Si–N bond cleavage by HF2⁻ at Si(NH2)2-NH in the Si(NH2)2NH(SiH2NH)2 ring (silicon nitride cluster model) in aqueous solution, 3 additional explicit H₂O, etchant at 1 mol L⁻¹, associative reaction path
functional: ωB97M-V/C-PCM//B3LYP-D4
remark: this method missed its lab check
reactant-complex free energy at 25 °C, referenced to the free reactants: 37.3 kJ/mol
ΔG‡(TS1) vs. separated reactants (Si–F formation, 25 °C): 53.5 kJ/mol
ΔG of the first intermediate (adduct) vs. separated reactants at 25 °C: 15.9 kJ/mol
ΔG of the second intermediate vs. separated reactants (adduct, 25 °C): 57.5 kJ/mol
ΔG(separated reactants → adduct IM3) at 25 °C: 28.7 kJ/mol
Gibbs free energy change at 25 °C on going from the separated reactants to transition state 4 (breaking of the Si-N bond): 31.9 kJ/mol